First-principles data

1. Ge–O bond cleavage in GeF₃-OSiH₃ (a cluster model of SiGe oxide) by aqueous OH⁻, with 3 extra explicit water molecules and 1 M etchant, via an associative route: ωB97M-V/C-PCM//B3LYP-D4 (remark: this method missed its lab check; no saddle was found, so a constrained structure stands in for it; in ωB97M-V/SMD it lies below a neighboring minimum, so is no barrier from that side) Gibbs energy of activation for TS1 measured from the separated reactants (Ge-O formation and H transfer, 25 °C) 35.7 kJ mol⁻¹
2. Gd/Ta co-substituted Pca2₁ Hf₀.₅Zr₀.₅O₂ (Gd on 6.25% of cation sites, Ta on 6.25% of cation sites), unstressed, one Hf₁₄Zr₁₄Gd₂Ta₂O₆₄ special quasi-random structure, single-domain, long axis labelled 1, positive 3 along the polarization relative to the fluorite parent phase: GGA-PBEsol (remark: not checked against measurements) piezoelectric stress coefficient e33 -1.49 C/m2, piezoelectric stress coefficient e31 -1.64 C/m2, piezoelectric stress coefficient e32 -1.57 C/m2, piezoelectric stress coefficient e15 -0.24 C/m2, piezoelectric stress coefficient e24 0.76 C/m2
3. an N vacancy near the interface of Si2N2O on Si(001), 2.6 Å into the amorphous Si2N2O from interface 2, at a site bonded to 3 Si: TASK (remark: one site in one model; the defect moves or rebonds away from this site; a lower state of another sort isn't counted; the same calculation in HSE06 missed its lab check) energy of the +1/0 charge transition level above the valence-band maximum of silicon 0.69 eV
4. amorphous SiO₂ with 4.1 OH/nm², reaction O-H* + O-Zr(NEtMe)3* → (O)2Zr(NEtMe)2* + HNEtMe (later ligand exchange; following O-H* + Zr(NEtMe)4 → O-Zr(NEtMe)3* + HNEtMe; the grafted Zr is bonded to one O of the surface), 1.45 nm² slab cell: transition-state theory on RPBE//r2SCAN+rVV10 (remark: r2SCAN+rVV10 missed its lab check on barriers; may be largely strain; one patch of a glass that a learned potential made) lg(k/s⁻¹) at 100 °C 10.6, lg(k/s⁻¹) at 200 °C 11.1, lg(k/s⁻¹) at 300 °C 11.4, lg(k/s⁻¹) at 400 °C 11.7
5. c-BN, S_N: r²SCAN sulfur Bader net charge at a total defect charge of +1 -1.47 e
6. gas-phase reaction MoH2Cp2 + Si(O)(OSiH3)2 → MoH(OSiH(OSiH3)2)Cp2, second reactant: a molecular model of a silanone, which is an Si=O; surface modeled: silica: transition-state theory with Eckart tunneling on PBE0-D3(BJ)//ωB97X-D3(BJ) (remark: not checked against measurements; overstated, as the saddle lies below the reactants) decadic logarithm of the reaction rate constant in cm³ per molecule per second at 100 °C in the high-pressure limit -11.5, decadic logarithm of the reaction rate constant in cm³ per molecule per second at 200 °C in the high-pressure limit -12.5, decadic logarithm of the reaction rate constant in cm³ per molecule per second at 300 °C in the high-pressure limit -13.1, decadic logarithm of the reaction rate constant in cm³ per molecule per second at 400 °C in the high-pressure limit -13.5
7. Ta(NtBu)(NEt2)3 adsorbed on amorphous Al2O3 with 7.2 OH per nm², undissociated, 0.45 molecules/nm²: r2SCAN+rVV10 (remark: not checked against measurements; one small patch, and a learned potential made the glass; the surface is metastable, as it has a lower form; at best metastable, as a reacted form is lower in r2SCAN+rVV10) E_ads (negative for stable adsorption) -1.50 eV
8. the gas-phase reaction Al(CH3)3 + Si(NH2)(OSiH3)3 → Al(CH3)2(NH2) + Si(CH3)(OSiH3)3, second reactant: a molecular model of an amino group on oxide; surface modeled: silicon oxynitride: r2SCAN-D4//ωB97X-D3(BJ) (remark: not checked against measurements) H(TS) − H(separated reactants) at 298 K on the singlet (S = 0) surface 14.0 kJ mol⁻¹
9. SiF₂N(CH₃)₂* → N(CH₃)₂* + SiF₂* step on the Ni-terminated (100) facet of δ-Ni₂Si, indexed with b < a < c: optB88-vdW//rev-vdW-DF2 (remark: not checked against measurements) reaction energy for separately adsorbed reactants and products 0.64 eV
10. the reaction CH3N* → CH3* + N* on Ni/Si-terminated NiSi(111): rev-vdW-DF2 (remark: this method missed its lab check) Ea from the adsorbed reactant 2.15 eV
11. t-phase HfO₂ (space group P42/nmc) with 6.25 cation% La and 3.12 cation% Mo, zero pressure, one Hf₂₉La₂MoO₆₄ SQS: HSE (remark: the same calculation in r2SCAN+rVV10 missed its lab check; the tetragonal cell is distorted, and is tetragonal only on average) mean static k value at fixed strain 34.6, lowest principal low-frequency permittivity at constant strain, electronic plus ionic 21.6, intermediate principal value of the clamped static dielectric tensor 34.1, highest principal static relative permittivity at constant strain 48.1
12. amorphous HfO₂ with 6.7 OH/nm², inhibitor layer of butylphosphonic acid (bound by BuPO3H2 + OH* → PC4H10O3* + H2O), supercell area 1.19 nm², surface density 0.8 molecules per nm²: r2SCAN+rVV10 (remark: one patch of a glass that a learned potential made; sensitive to the site; some protons have moved) fractional coverage based on van der Waals radii 0.34, largest opening diameter 7.4 Å, average adsorbate height above the surface (to the top atom of each molecule) 3.1 Å
13. oxygen vacancy (V_O) close to the interface between amorphous Al₂O₃ and amorphous SiO₂, distance to interface 1 = 2.6 Å, in a-Al₂O₃, Al coordination number 3: HISS (remark: one site in one model; the same calculation in HSE06 missed its lab check) (+1/0) charge transition level above the VBM of amorphous Al₂O₃ 4.68 eV
14. benzotriazole adsorbed on bare Cu2O(111), undissociated, 0.81 molecules/nm²: HSE06-D3//r2SCAN+rVV10 E_ads (negative for stable adsorption) -2.02 eV
15. an isolated pair of neutral Nb and Ba atoms, lowest electronic state found, head-on collision, by centre-of-mass energy: scalar-relativistic CCSD(T) (remark: not checked against measurements; less sure, as one determinant describes the pair poorly) distance of closest approach r0 at E = 1000 eV 0.712 Å
16. amorphous In-Ga-Zn oxide (In:Ga:Zn = 4:2:3), O atom (bonded to 1 In, 2 Ga and 1 Zn at 1.85 to 2.32 Å), defect-free, quenched sample 1: r2SCAN with semicore states (remark: such values missed their lab check; a learned potential made the glass) oxygen-17 quadrupolar coupling C_Q 3.86 MHz
17. MoCp(CO)2(NO) adsorbed on Mo(110) precovered with 11.4 H per nm², simulation cell of 1.75 nm² in the surface plane: rev-vdW-DF2 (remark: this method missed its lab check on clean surfaces; an adsorbed state may be short-lived) adsorption energy (negative values indicate binding) -5.33 eV
18. free pair of neutral chlorine and tin atoms, most stable electronic state found, E = 0 for the dissociated atoms: scalar-relativistic MP2 (remark: not checked against measurements) energy relative to the separated atoms at R = 1.6 Å 8.706 eV, energy relative to the separated atoms at R = 1.8 Å 0.828 eV, energy relative to the separated atoms at R = 2 Å -2.509 eV, energy relative to the separated atoms at R = 2.2 Å -3.695 eV
19. wurtzite GaN with Ca on 16.7% of the cation sites and Ta on 8.33% of the cation sites, stress-free, one quasi-random Ga36Ca8Ta4N48 cell: r²SCAN (remark: not checked against measurements) κ⊥ (static, perpendicular to c, fixed strain) 11.06, static k value along c at fixed strain 12.61
20. amorphous In-Ga-Zn oxide (In:Ga:Zn = 1:2:1), O atom (bonded to 1 In and 2 Ga at 1.85 to 2.13 Å), defect-free, quenched sample 3: HSE06 on r2SCAN geometries (remark: such values missed their lab check; a learned potential made the glass) oxygen-17 quadrupolar coupling C_Q 4.55 MHz
21. adsorbed SiO on Ru(10-15): optB88-vdW//rev-vdW-DF2 (remark: the same calculation in rev-vdW-DF2 missed its lab check on binding energies) harmonic free energy of adsorption at 10 Pa and 200 °C -2.76 eV, harmonic free energy of adsorption at 10 Pa and 300 °C -2.51 eV, harmonic free energy of adsorption at 10 Pa and 400 °C -2.26 eV
22. Lu₂Zn₁₇ (R-3m, No. 166), cell and coordinates from the r²SCAN meta-GGA: r2SCAN + Boltzmann transport with a constant mean free path (remark: not checked against measurements) transverse orbital magnetoresistance Δρ/ρ at Bλ = 100 T nm (averaged over three axes) 4.7 %, transverse orbital magnetoresistance Δρ/ρ at Bλ = 1000 T nm (averaged over three axes) 96 %, longitudinal orbital MR ratio [ρ(B) − ρ(0)]/ρ(0) at Bℓ = 100 T nm, three-axis mean 2.5 %, longitudinal orbital MR ratio [ρ(B) − ρ(0)]/ρ(0) at Bℓ = 1000 T nm, three-axis mean 34 %
23. Co2Zn11 (I-43m): RPBE//rev-vdW-DF2 (remark: not checked against measurements) E_f -0.07 eV/atom
24. tetragonal P4mm BaTiO₃(001) ferroelectric capacitor with Pt(001) electrodes under short-circuit boundary conditions, monodomain ferroelectric of 16 cation planes, TiO₂ facing the bottom electrode and BaO the top, fcc Pt epitaxially strained to it, atomically sharp interfaces, up-polarized after the down state reversed spontaneously: LDA on r2SCAN+rVV10 geometries (remark: the same calculation in HSE06 missed its lab check; a band edge may be pinned at the Fermi level) electron Schottky barrier height with polarization pointing away from the interface 0.26 eV, electron Schottky barrier height with polarization pointing toward the interface 0.78 eV, EF − EV at the interface that the polarisation points away from 1.53 eV, EF − EV at the interface that the polarisation points towards 1.01 eV
25. Chevrel-type CdMo₆S₈, cell and coordinates from the r²SCAN meta-GGA: LAK + Boltzmann transport with a constant mean free path (remark: not checked against measurements) transverse orbital magnetoresistance Δρ/ρ at Bλ = 100 T nm (averaged over three axes) 1.4 %, transverse orbital magnetoresistance Δρ/ρ at Bλ = 1000 T nm (averaged over three axes) 35 %, longitudinal orbital MR ratio [ρ(B) − ρ(0)]/ρ(0) at Bℓ = 100 T nm, three-axis mean 0.96 %, longitudinal orbital MR ratio [ρ(B) − ρ(0)]/ρ(0) at Bℓ = 1000 T nm, three-axis mean 23 %
26. reactant complex of the gas-phase reaction Ru(C2H5)Cp(CO)2 + SiCl(OSiH3)3 → RuCpCl(CO)2 + Si(OSiH3)3(CH2CH3), singlet; second reactant: a molecular model of a chloride; surface modeled: silica: ωB97X-D3(BJ) Si-C internuclear distance for the bond formed in going from reactants to products 4.29 Å, Mayer bond order for the silicon–carbon bond established in the course of the reaction 0.00
27. bare WC(0001), ending in W, recoil ejection of C from the surface, C atom 1.35 Å below the topmost atom, with 6 C-W bonds to the surface, recoil along the outward surface normal, 0.88 nm² cell, 0 K: r2SCAN molecular dynamics (remark: not checked against measurements; r2SCAN probably overstates the slab's magnetism) estimated outward translational energy of the desorbed C atom after a recoil of 12.58 eV 0.45 eV, estimated outward translational energy of the desorbed C atom after a recoil of 14.97 eV 3.22 eV
28. gaseous GeCl2(NHMe2), name: dichloro(dimethylamine)germanium: binary-encounter-Bethe (BEB) theory on Hartree-Fock orbitals with an ωB97M-V threshold (remark: not checked against measurements) total electron-impact ionization cross section at 10 eV 0.227 Å², total electron-impact ionization cross section at 12 eV 0.815 Å², total electron-impact ionization cross section at 15 eV 2.86 Å², total electron-impact ionization cross section at 20 eV 6.73 Å², total electron-impact ionization cross section at 30 eV 12.3 Å², total electron-impact ionization cross section at 50 eV 16.7 Å²
29. Hf₀.₅Zr₀.₅O₂:Ti (Pca2₁, Ti on 6.25% of cation sites), (001) film, biaxial strain ε = +1%, one quasi-random cation arrangement in a Hf₁₅Zr₁₅Ti₂O₆₄ cell: LDA (remark: not checked against measurements) mean static k value at fixed strain 26.1, ε⊥ (static, normal to the film plane, fixed strain) 26.2, tr(ε∞)/3 5.47, static dielectric tensor component ε11 at fixed strain, with 1 along the long axis a 22.5, εb at fixed strain (static) 29.5, polar-axis (c) static dielectric constant, strain-clamped 26.2
30. zinc- and germanium-codoped wurtzite AlN, with 8.33% and 8.33% of cation sites occupied, respectively, unstressed single-domain crystal, disorder represented by a single Al₄₀Zn₄Ge₄N₄₈ quasirandom cell: HSE (remark: not checked against measurements) piezoelectric stress coefficient e33 1.39 C/m2, piezoelectric stress coefficient e31 -0.56 C/m2, piezoelectric stress coefficient e15 -0.33 C/m2, e31,f -0.96 C/m2
31. amorphous Ga-Zn oxide (Ga:Zn = 2:1), Ga atom (neighbours O at 1.81, 1.84, 1.89, 2.01 and 2.34 Å; nearest metal Zn at 2.86 Å; 4.71 Å from the defect) at an O vacancy (charge +1; the missing O was bonded to 2 Ga and 1 Zn; nearest metals Ga at 1.4 Å, Ga at 1.8 Å, Zn at 2.6 Å, Ga at 3.5 Å and Zn at 3.6 Å): HSE06 on r2SCAN geometries (remark: a learned potential made the glass; this form is never the stable one in HSE06) s-channel spin population in the atom's projector augmented-wave sphere 0.003 electrons, p contribution to the atom's net spin in its projector augmented-wave (PAW) sphere 0.004 electrons, on-site d spin population (PAW sphere) 0.001 electrons
32. β-Ga₂O₃, V_O-Hᵢ, oxygen site having 3 gallium neighbours, mean distance 1.91 Å, excess of spin-up over spin-down worth 0 μB at charge +3 and 1 μB at charge +2, charge +3 relaxed to a metastable form: HISS (remark: it has rearranged away from the named sites; one charge is never the lowest (negative U); the pair isn't bound at some charges) configuration-coordinate difference ΔQ between the q = +3 and q = +2 equilibrium geometries 6.79 amu^½ Å, largest atomic displacement between the +3 and +2 charge states 0.71 Å